Calculated properties

- AgGeBr₃ [P1]: r²SCAN, static, by perturbation theory d_powder(ω = 0) 12.86 pm/V, largest zero-frequency second-harmonic coefficient d for co-polarized fields 28.48 pm/V
- chalcopyrite lithium gallium telluride: r²SCAN, static, by perturbation theory d_powder(ω = 0) 42.61 pm/V, largest zero-frequency second-harmonic coefficient d for co-polarized fields 58.22 pm/V